## Ru at the Σ17 (410) symmetric tilt grain boundary about [001] in fcc Cu, taking the place of copper atoms, 3.79 solute atoms per square nanometre
DFT-LDA results
remark: the functionals differ on the solute's moment
m_Ru, magnetic moment of the Ru solute: 0.00 μB